Simulation summary

C-type Sc<sub>2</sub>O<sub>3</sub>, diffusion of interstitial aluminum, path: the lowest for long-range travel, charge +3 by r²SCAN (remark: a rival form or path lies close; not checked against measurements) -> pressure derivative of the migration barrier, dE_m/dP -2.2 Å3, rate of change of the diffusion barrier with equibiaxial tensile strain in the (001) plane, lowest value over orientations -19 meV/%, highest slope of migration energy vs. tensile biaxial strain in the (001) plane among hop orientations 54 meV/%, min. dE_m/dε over orientations (uniaxial stress ∥ [110], tensile ε > 0) -53 meV/%, maximum strain derivative of the migration barrier over orientations, uniaxial stress along [110] (tensile strain positive) 85 meV/%
Cu2 O1 (space group Pn-3m), Zn<sub>Cu</sub>–N<sub>O</sub> pair, charge 0, atom: Zn with 1 N at 1.83 Å and 1 O at 1.86 Å, part of the defect by HSE06 ΔSCF on r2SCAN geometries (remark: such values missed their lab check, which had only other elements) -> Zn 2p XPS chemical shift vs. Zn on the Cu site (q = +1) -1.08 eV
the reaction Ir(EtCp)(cod)* → Ir(cod)* + (EtCp)* on Ir(111) precovered with 3.7 CO per nm², 1.61 nm² cell, cod: 1,5-cyclooctadiene by harmonic transition-state theory on optB88-vdW//rev-vdW-DF2 (remark: the same calculation in rev-vdW-DF2 missed its lab check on clean surfaces' barriers; the barrier may be too high, as the path starts above the reactants' lowest state; any barrier to entering the layer is left out; DFT didn't follow the whole path; may be too fast, as any rise to the separated fragments isn't counted) -> base-10 logarithm of the reaction probability per incident gas molecule at 300 °C, if not blocked by the layer -0.7
monoclinic HfO<sub>2</sub> (space group P2<sub>1</sub>/c), Zr<sub>Hf</sub>–La<sub>Hf</sub> pair, μ<sub>tot</sub>(q = 0) = 1 μB, μ<sub>tot</sub>(q = -1) = 0 μB by r²SCAN (remark: the host also self-traps holes; from an extrapolated curve; such barriers missed their lab check, and real ones can be far lower) -> E<sub>b</sub>,p (classical, CC diagram, q = -1 before capture) 0.12 eV, Marcus-theory energy barrier to hole capture, initial charge -1 0.16 eV
hydroxylated anatase TiO<sub>2</sub>(001) with 4.7 terminal OH/nm², reaction O-H* + TiCp(NMe2)3 → O-Ti(NMe2)3* + CpH (first ligand exchange), 1.28 nm² simulation cell by r2SCAN+rVV10 -> ZPE correction to the transition state energy, referenced to the separated reactants -0.14 eV, zero-point energy correction to the reaction energy from the separated reactants to the separated products -0.07 eV
gaseous P(NH2)(OtBu)2, name: aminobis(tert-butoxy)phosphine by binary-encounter-Bethe (BEB) theory on Hartree-Fock orbitals with an ωB97M-V threshold (remark: not checked against measurements) -> total EI cross section (70 eV) 28.8 Å², total EI cross section (100 eV) 28.4 Å², total EI cross section (200 eV) 22.9 Å², total EI cross section (500 eV) 13.6 Å², total EI cross section (1000 eV) 8.28 Å²
α-cristobalite SiO2(101) with 4.9 single silanols per nm², reaction O-GaEt2* + O3 → O-GaEt(OOOEt)* (oxidant's insertion; following O-H* + GaEt3 → O-GaEt2* + C2H6; the grafted Ga is bonded to one O and one OH of the surface), 1.63 nm² cell by r2SCAN+rVV10 -> Ga-O bond length of the newly formed bond in the product 1.86 Å, C-O bond length of the newly formed bond in the product 1.43 Å
the gas-phase protolysis Hf(OH)3I + H2O → Hf(OH)4 + HI by r2SCAN-D4//ωB97X-D3(BJ) (remark: the same calculation in ωB97M-V missed its lab check on transition metals' reaction enthalpies) -> 298 K reaction enthalpy 27.8 kJ/mol
ordered InAs<sub>0.25</sub>P<sub>0.75</sub> (space group P-43m), Pt<sub>i</sub> center, atomically ordered alloy by r2SCAN+rVV10 with HSE06 band edges (remark: a lower state may be missing; such peaks were too low in GaN) -> peak emission energy E<sub>em</sub> for electron capture at charge +1 (if radiative) 0.62 eV
fully H-terminated diamond(111), one H per top-layer C, C atom (in C6H18HfN3; bonded to 3 H and N; one of 6 alike) of the adsorbed product of the step C-H* + Hf(NMe2)4 → C-Hf(NMe2)3* + HNMe2, coverage 1.14 × 10¹⁴ cm⁻² by r2SCAN ΔSCF on r2SCAN+rVV10 geometries (remark: not checked against measurements; the product may have lower forms) -> C 1s core-level shift (CLS) vs. C bonded to 3 H and N in gas-phase TDMAH, averaged over 8 such atoms -0.61 eV, initial-state C 1s chemical shift relative to C bonded to 3 H and N in gaseous Hf(NMe2)4, averaged over 8 such sites 0.47 eV, relaxation part of the C 1s core-level binding-energy shift relative to C with 3 H and N neighbors in isolated gas-phase tetrakis(dimethylamino)hafnium, averaged over 8 such atoms -1.08 eV
Pca2₁ Hf<sub>0.5</sub>Zr<sub>0.5</sub>O<sub>2</sub> with 3.12% Be on cation sites, compensated by vacancies on 1.56% of O sites, lattice-matched to the polar phase's (001) plane under +2% biaxial strain, own minimum-energy orientation, cation disorder from a single Zr<sub>16</sub>Hf<sub>15</sub>BeO<sub>63</sub> SQS by HSE06 on r2SCAN+rVV10 geometries (remark: not checked against measurements) -> highest occupied level relative to that of the polar Pca2_1 film, aligned at the anions -0.04 eV, anion-aligned conduction band edge, with the polar Pca21 film's conduction band edge as zero 0.05 eV
GaF3(01-12) at its sixfold site, reaction Ga* + 3 F* + Ga(NMe2)3(g) → Ga vacancy + GaF2(NMe2)(g) + GaF(NMe2)2(g) at a top Ga atom (originally bonded to 6 F), 2.01 nm² cell by HSE06-D3(BJ)//r2SCAN+rVV10 (remark: r2SCAN+rVV10 missed its lab check on which materials etch) -> overall reaction energy, normalised to the number of atoms removed 3.62 eV